Simulation summary

AlAu5Ca (I-4m2)
functional: DFT (r2SCAN)
calculated bandgap energy: 0.00 eV

Ni2H (Pbcn)
functional: DFT (r2SCAN)
shear modulus: 69 GPa
Young's modulus: 185 GPa

Mg2SeS (Pnma), gap: HSE06, wavelength: 589, thickness: 500
functional: r2SCAN with independent particles and HSE06's gap, at 589 nm
refractive index at 589 nm (for photon energies below the direct gap): 2.11
double refraction at 589 nm (if that is longer than the direct-gap wavelength): 0.022

CaYAlO4 (calcium yttrium aluminate) (I4mm)
functional: hybrid DFT (HSE06)
calculated smallest direct gap: 5.75 eV

Cs4Sb4TeSe4S3 (P-1)
functional: r2SCAN+rVV10
magnetic moment: 0.00 μB per atom

wurtzite manganous oxide
functional: r2SCAN+U
ΔG(*OH): 0.44 eV

Na17Li3H2(CH3)2(CN2)8 (P1)
functional: r2SCAN+rVV10
shear modulus: 22 GPa
Young's modulus: 57 GPa

ReW2Si6 (C222)
functional: DFT (r2SCAN)
ρ: 10.04 g/cm^3
energy above the lowest-energy combination of other phases: 172 meV/atom
cohesive energy (E_coh): 5.88 eV per atom
DOS(EF): 0.51 per eV per atom